First-principles data

| Crystal | Symmetry | System | Method | Work function φ [eV] |
|---|---|---|---|---|
| AuSe4S2Br2 | P-1 | (-112) surface | r²SCAN+rVV10 | 5.2 |
| Co2Ge | Pnma | (013) surface | r²SCAN | 4.7 |